Compound & System & Theory & Remark & Assigned motion's contribution to the vibrational band [%] \\
\hline
a-SiO$_2$ (4.1 OH/nm²) & band of the Si-N stretch of N bonded to two C and Si (mixed with the skeletal bend at Si bonded to two C, N and O; skeletal bend at N bonded to two C and Si; one mode per cell) at the reacting site after the step O-H* + SiMe3(NC4H8) → O-SiMe2(NC4H8)* + CH4, cell area 1.5 nm² & r2SCAN+rVV10 & one small patch, and a learned potential made the glass; the product may have lower forms; less sure, as it couples to atoms that were held & 30 \\
β-phase Si$_3$N$_4$ (0001) surface with areal densities of 6.0 NH$_2$/nm² and 6.0 NH/nm² & band of the rock of NH2 bonded to Si (the higher in wavenumber of 2 such; one mode per cell) at the reacting site after the step Ru(dmbd)(CO)3 → Ru(dmbd)(CO)2* + CO (dmbd = 2,3-dimethylbutadiene), cell area 1.5 nm² & r2SCAN+rVV10 & the product may have lower forms; less sure, as it couples to atoms that were held & 70 \\
clean Ru(0001) surface & band of the rock of CH3 bonded to C (mixed with the twist of CH2 bonded to C and Zn; wag of CH2 bonded to C and Zn; the 4th highest in wavenumber of 4 such; 2 modes per cell) at the reacting site before the step ZnEt* → Zn* + Et* (earlier: ZnEt2 dissociates at its bond to Et), cell area 1.0 nm² & r2SCAN+rVV10 & - & 51 \\
clean Ir(111) surface & band of the scissor of CH2 bonded to C and Zn (one mode per cell) at the reacting site before the step ZnEt* → Zn* + Et* (earlier: ZnEt2 dissociates at its bond to Et), cell area 1.0 nm² & r2SCAN+rVV10 & noisy force constants & 77 \\
α-Al$_2$O$_3$(0001) (hydroxylated, bridging OH: 15.3 nm⁻²) & band of the rock of CH2 bonded to two C (mixed with the rock of CH3 bonded to C; one mode per cell) at the reacting site after the step O-H* + Ru(EtCp)2 → O-Ru(EtCp)* + EtCpH, cell area 1.4 nm² & r2SCAN+rVV10 & the product may have lower forms & 46 \\